- HfO<sub>2</sub> in Pca2<sub>1</sub>, oxygen divacancy (VO–VO), charge +1, spin 1/2, on the O site with 3 Hf at a mean 2.10 Å and the O site with 4 Hf at a mean 2.18 Å, about C1 symmetry, nucleus: Hf with 6 O at 2.04 to 2.22 Å, 6.5 Å from the atom with the most spin: HSE06 hybrid DFT (remark: the electron may be partly the host's own) Voronoi atomic spin population ρ 0.096 electrons, N<sub>s</sub>↑ − N<sub>s</sub>↓ in the atom's PAW sphere 0.002 electrons, spin-up minus spin-down p occupation in the atom's PAW sphere 0.003 electrons, N<sub>d</sub>↑ − N<sub>d</sub>↓ in the atom's PAW sphere 0.042 electrons